Simulation summary

A vanadium-on-Si substitution in sinoite (disilicon dinitride oxide) (charge -2, spin 3/2, about C1 symmetry, nucleus: N with 2 Si at 1.65 Å and 1 V at 2.05 Å, 2.05 Å from the atom with the most spin) was studied in DFT-HSE06, where its l = 1 component of the spin population in the atom's PAW sphere equals 0.003 electrons.
Within DFT-HSE06, Ga on Al's site next to Ga on Al's site in alpha-Al2O3 [R-3c] (charge -1, spin 1/2, about C1 symmetry, nucleus: O with 2 Al at 1.80 to 1.89 Å and 1 Ga at 1.86 Å, 2.29 Å from the atom with the most spin) (remark: this charge is never the stable one) is found to have a l = 1 component of the spin population in the atom's PAW sphere of 0.027 electrons.
Fe on Ga's site next to Ge on Ga's site in wurtzite GaN [P63mc] (charge +1, spin 5/2, about Cs symmetry, nucleus: N with 1 Ge at 1.88 Å, 2 Ga at 1.98 Å and 1 Fe at 2.01 Å, 2.01 Å from the atom with the most spin) was studied in DFT-HSE06, where its l = 1 component of the spin population in the atom's PAW sphere equals 0.079 electrons.
Within DFT-HSE06, an In–Al defect pair (In_Hf–Al_Hf) in monoclinic hafnium oxide [P21/c] (charge -1, spin 1/2, about C1 symmetry, nucleus: O with 3 Hf at 2.10 to 2.14 Å and 1 O at 2.15 Å, 2.15 Å from the atom with the most spin) (remark: this charge is never the stable one) is found to have a l = 1 component of the spin population in the atom's PAW sphere of 0.320 electrons.
Within DFT-HSE06, C on N's site next to a vacancy of B in BN [F-43m] (charge 0, spin 1, about C3v symmetry, nucleus: N with 3 B at 1.53 Å, with the most spin, mean of 3 alike) is found to have a l = 1 component of the spin population in the atom's PAW sphere of 0.407 electrons.
An Y–Si defect pair (Y_La–Si_La) in A-lanthanum oxide (charge 0, spin 1/2, about Cs symmetry, nucleus: O with 1 Y at 2.19 Å and 3 La at 2.35 to 2.43 Å, 2.19 Å from the atom with the most spin, mean of 2 alike) was studied in DFT-HSE06 (remark: this charge is never the stable one), where its l = 1 component of the spin population in the atom's PAW sphere equals 0.019 electrons.
A Cu–Zr defect pair (Cu_i–Zr_Si) in α-quartz silica [P3221] (charge +2, spin 1/2, about C1 symmetry, nucleus: O with 2 Si at 1.64 to 1.66 Å and 1 Cu at 2.28 Å, 2.28 Å from the atom with the most spin) was studied in DFT-HSE06, where its l = 1 component of the spin population in the atom's PAW sphere equals 0.022 electrons.
Within DFT-HSE06, Y on Zr's site in monoclinic ZrO2 [P21/c] (charge 0, spin 1/2, about C1 symmetry, nucleus: O with 3 Zr at 2.05 to 2.17 Å, 2.77 Å from the atom with the most spin) (remark: a lower, rearranged state exists) is found to have a l = 1 component of the spin population in the atom's PAW sphere of 0.051 electrons.
A Re-on-Al substitution (Re_Al) in wurtzite aluminum nitride [P63mc] (charge -1, spin 5/2, about C3v symmetry, nucleus: N with 4 Al at 1.89 to 1.90 Å, 3.26 Å from the atom with the most spin) was studied in DFT-HSE06, where its l = 1 component of the spin population in the atom's PAW sphere equals 0.011 electrons.
A Zr–Ca defect pair (Zr_Ga–Ca_Ga) in monoclinic gallium oxide (charge +1, spin 1/2, on the Ga site with 6 O at a mean 2.00 Å and the Ga site with 6 O at a mean 2.00 Å, about C1 symmetry, nucleus: O with 3 Ga at 1.86 to 1.95 Å, 2.74 Å from the atom with the most spin) was studied in DFT-HSE06, where its l = 1 component of the spin population in the atom's PAW sphere equals 0.039 electrons.
Tc on Ti's site in rutile TiO2 [P42/mnm] (charge -1, spin 1, about D2h symmetry, nucleus: O with 2 Ti at 1.94 to 1.95 Å and 1 Tc at 2.00 Å, 2.0 Å from the atom with the most spin, mean of 2 alike) was studied in DFT-HSE06, where its l = 1 component of the spin population in the atom's PAW sphere equals 0.020 electrons.
An O–O defect pair (O_C–O_C) in diamond (carbon) (charge +1, spin 1/2, about Cs symmetry, nucleus: O with 2 C at 1.40 Å, part of the defect, 2.03 Å from the atom with the most spin) was studied in DFT-HSE06, where its l = 1 component of the spin population in the atom's PAW sphere equals 0.068 electrons.
A Ni-on-Ge substitution (Ni_Ge) in argutite (germanium dioxide) (charge -1, spin 1/2, about D2h symmetry, nucleus: O with 2 Ge at 1.85 to 1.88 Å and 1 Ni at 1.88 Å, 1.88 Å from the atom with the most spin, mean of 4 alike) was studied in DFT-HSE06, where its l = 1 component of the spin population in the atom's PAW sphere equals -0.013 electrons.
Within DFT-HSE06, Li on Mg's site next to N on O's site in MgO [Fm-3m] (charge +1, spin 1/2, about C1 symmetry, nucleus: N with 1 O at 1.44 Å, 1 Li at 1.90 Å and 3 Mg at 2.01 to 2.32 Å, part of the defect and with the most spin) (remark: this charge is never the stable one) is found to have a l = 1 component of the spin population in the atom's PAW sphere of 0.492 electrons.
Within DFT-HSE06, Pt on Ti's site in tetragonal SrTiO3 [I4/mcm] (charge -1, spin 1/2, about C1 symmetry, nucleus: O with 1 Ti at 1.92 Å, 1 Pt at 2.00 Å and 4 Sr at 2.62 to 2.90 Å, 2.0 Å from the atom with the most spin) (remark: some of the distortion may be the host's own) is found to have a l = 1 component of the spin population in the atom's PAW sphere of 0.006 electrons.
Within DFT-HSE06, a Na–Li defect pair (Na_Zn–Li_Zn) in wurtzite zinc oxide (charge -1, spin 1/2, about C1 symmetry, nucleus: O with 2 Zn at 1.99 to 2.01 Å, 1 Li at 2.04 Å and 1 Na at 2.28 Å, with the most spin) is found to have a l = 1 component of the spin population in the atom's PAW sphere of 0.673 electrons.